{"compound": "Ce(OH)(H2O)7²⁺ (aq)", "system": "dodecahedral, doublet", "method": "ωB97M-V/SMD//B3LYP-D4 with no outer waters", "Wiberg bond order from Ce to hydroxide": 0.96, "lowest Wiberg bond order from Ce to water": 0.22, "highest Wiberg bond order from Ce to water": 0.29}